Formula & System & Functional & Remark & Core-level C 1s binding energy (from the vacuum level of the adsorbate-free surface, calibrated to one measured line) [eV] \\
\hline
fluorinated wurtzite ZnO(10$\bar{1}$0) (F coverage 11.9 nm⁻²) & C atom (bonded to H and 2 C; one of 5 alike) of intact adsorbed aniline, 0.75 nm⁻² coverage & HSE06 ΔSCF on r2SCAN+rVV10 geometries & its lab check passed, but had no case like this; the surface is metastable, as it has a lower form; a bond of the surface opens & 290.94 \\